crystal; space group; case; functional; remark; result
CoCrP2; P21/m; (001) surface, 5.8 Å film; DFT-HSE06; doubtful: it includes the strain energy of another functional's geometry; γ_surf 0.87 J/m^2
(010) LiCdInSe3 surface; Cm, no. 8; t_film = 10.5 Å; DFT-r2SCAN; -; γ_surf 0.40 J/m^2
VCr8; I4/mmm; (100) surface, 17.0 Å film; DFT-PBEsol; doubtful: a missing or small moment may come from starting with too little spin, or none; density of states within about 0.2 eV of the Fermi energy 0.885 states/eV per atom
Ca2Cu3; P-3m1, no. 164; -; vdW-DF-cx; -; enthalpy of formation -0.02 eV per atom